Simulation summary

formula  symmetry  method  result
CaAu2Si2  I4/mmm, #139  PBE  enthalpy of formation -0.49 eV/atom
RuNiGeSi  P4mm, #99  SevenNet-0 (machine-learned potential)  lowest ω_opt(Γ) (< 0 if imaginary) -65.28 cm^-1